Simulation summary

With r2SCAN+rVV10, we obtain for the band of the Si-O stretch of OH bonded to Si (mixed with the bend of OH bonded to Hf and Si; bend of OH bonded to Si; the higher in wavenumber of 2 such; one mode per cell) at the reacting site after the step Hf-O-H* + SiH3(NiPr2) → Hf-O-SiH3* + HNiPr2 (earlier: HfCl4 binds at O-H and loses Cl as HCl, then H2O replaces the grafted group's Cl with OH, releasing HCl (three times)) on (101)-oriented alpha-cristobalite SiO2 with 4.9 Q3 Si-OH surface sites per nm² (1.6 nm² cell) (remark: the product may have lower forms) a ⟨d⟩ of the stretching bonds of 1.615 Å, a bond-projected interatomic force constant in Cartesian coordinates of 27.9 eV/Å² and a contribution of the assigned motion to the band of 36 %.